Calculations on RuCo4Si10 (R-3m, #166) (uniaxial strain ∥ [0001]: -3%) with PET-OMat-S (machine-learned potential) yield a volume of 13.2 Å³ per atom.